## tetragonal Ge (germanium) [P4$_3$2$_1$2, no. 96], +1.5% isotropic strain within the (001) plane
GFN1-xTB (tight binding) results
strain energy E$_s$: 4.341 meV/atom
mean in-plane stress σ$_∥$ (positive = tensile): 2.020 GPa

## orthorhombic antimony(III) selenide, -2% isotropic strain within the (010) plane
optB88-vdW results
calculated bandgap energy: 0.81 eV
experiment: unstrained Sb2Se3 (orthorhombic, Pnma): band gap = 1.2 eV

## tetragonal CuScHf [P4/nmm, no. 129]
vdW-DF2 results
heat of formation: -0.17 eV/atom

## orthorhombic Sn$_2$Pb$_3$Se$_5$ [Immm, no. 71]
PBEsol results
calculated bandgap energy: 0.00 eV

## tetragonal Al$_6$CuTi [P4/mmm, no. 123]
r²SCAN results
D(E) averaged from about 0.2 eV below to about 0.2 eV above E$_F$: 0.514 states/eV per atom

## tetragonal CdBeSi$_2$P$_4$ [I-4, no. 82]
PBEsol results
directionally averaged long-wavelength refractive index: 3.275

## ScPtCuZn [F-43m]
PBEsol results
volume per atom: 15.0 Å^3/atom

## tetragonal RbAg$_2$PS$_4$ [I-42m, no. 121], keeping the Na$_2$RbPS$_4$ lattice
HSE06 results
calculated bandgap energy: 1.93 eV

## monoclinic WZrGe$_2$Si$_2$ [C2/m, no. 12]
PBEsol results
average distance from the W site to its 12 nearest neighbors: 2.805 Å

## Sr2IrRuFe2Sn4 [C222], on the lattice of Sr2IrRuFe2Ge4
PET-OMat-S (machine-learned potential) results
minimum optical phonon frequency ω$_{min}$ at the Γ point (imaginary modes negative): -38.07 cm-1

## BaTa2F6 [P-31m]
r²SCAN+D3(BJ)-ATM results
remark: doubtful
direction-averaged hole mass m$_h$ (harmonic mean): 0.233 m₀

## La2TaNb3Ru6 [I4mm]
r²SCAN results
D(E) averaged from about 0.4 eV below to about 0.4 eV above E$_F$: 0.583 states/eV per atom
largest normal-mode wavenumber at the simulation cell's Brillouin-zone center: 259.0 cm-1

## trigonal PdO$_2$ (palladium(IV) oxide) [P-3m1, no. 164]
rVV10 results
remark: doubtful: it relaxed to a cell whose proportions differ from the given one's by over 8%
heat of formation: -0.50 eV/atom

## lonsdaleite (carbon), starting from the lonsdaleite prototype
r²SCAN+rVV10 results
ΔE vs. the cubic diamond phase: 27.63 meV/atom

## hexagonal VGe$_2$ (vanadium digermanide) [P6$_2$22, no. 180]
MACE-MPA-0 (machine-learned potential) results
volume per atom: 14.6 Å^3/atom

## tetragonal AgPt$_2$Mg$_3$ [P4/mmm, no. 123]
SevenNet-l3i5 (machine-learned potential) results
minimum optical phonon frequency ω$_{min}$ at the Γ point (imaginary modes negative): 60.96 cm-1